When an ordered monolayer of the thiol C8H18S (R-SH → RS* + ½ H2, R = octyl) on bare ZrN(100) (3.18 molecules per nm², 1 per cell) is calculated with rev-vdW-DF2, the number of gauche bonds in the tails is 0 per cell, the mean number of bonds to the surface is 2 per molecule and the mean bond length from the molecule's S to the surface's Zr is 2.75 Å.